DFT results

When CaMg2Bi2 (P-3m1) (based on the r²SCAN-rVV10 crystal structure) is calculated with DD-r²SCANH with spin-orbit coupling, the calculated direct gap E_g^dir is 0.91 eV.

When trigonal tellurium (P3_121) is calculated with HSE06, corrected for spin-orbit coupling, the calculated direct gap E_g^dir is 0.82 eV. As measured, Te (P3121) has a band gap of 0.32 eV (300 K, direct).